PBEsol ΔSCF on r²SCAN+rVV10 geometries gives a surface Zr atom (bonded to 5 O, and to O of the adsorbate; 1.0 Å below the adsorbate-free surface's top heavy atom) beside intact adsorbed acetone on pristine (-111) facet of m-ZrO2 (coverage 0.75 per nm²) (remark: its lab check passed, but had no case like this; its calibration, in a metal, may not carry over; a bond of the surface opens; less sure for a transition metal in a compound) a Zr 3d5/2 core ionization energy (relative to the vacuum level of the surface with no adsorbate, calibrated using one experimental peak) of 186.16 eV.